Computed values

Li2NiBr5 (Cm); r²SCAN; total magnetic moment per atom 0.00 μB per atom
MnFe$_{2}$Co$_{4}$Pt$_{2}$ (P3m1, no. 156), (0001) plane strained biaxially by +2%; HSE (remark: doubtful: the cells may be in different spin or electronic states, so their differences needn't come from the stated change); total magnetic moment per atom 2.12 μB per atom
Zr$_{2}$FeCoNi$_{2}$GaAl (Pmm2, no. 25); r²SCAN; total magnetic moment per atom 0.37 μB per atom
Zn2Gd (Fd-3m); GGA-PBEsol (remark: not the ground state); total magnetic moment per atom 2.43 μB per atom
intermetallic IrPdNi₅ (Imm2); GGA-PBEsol; total magnetic moment per atom 0.48 μB per atom
IrCo$_{2}$PdGa$_{4}$ (C2/m, no. 12), R-3m-type ordering; HSEsol; total magnetic moment per atom 0.34 μB per atom
Y$_{2}$CoNi$_{4}$Si$_{3}$ (P-4m2, no. 115), +2% uniaxial strain parallel to [100]; TPSS; total magnetic moment per atom 0.22 μB per atom
NbMoRuCo (F-43m, no. 216), -2.4% uniaxial strain parallel to [111]; GGA-PBEsol; total magnetic moment per atom 0.09 μB per atom
Mn$_{2}$Au$_{4}$Zn$_{3}$ (C2/m, no. 12); HSE; total magnetic moment per atom 1.02 μB per atom
VS$_{2}$ (R3m, no. 160), external pressure of 0.5 GPa; MS-B86bl; total magnetic moment per atom 0.32 μB per atom
NiGa2O4 (Imma); GGA-PBEsol; total magnetic moment per atom 0.29 μB per atom
Ni$_{5}$Cu (P-6m2, no. 187), (0001) plane strained biaxially by +0.75%; HSE; total magnetic moment per atom 0.72 μB per atom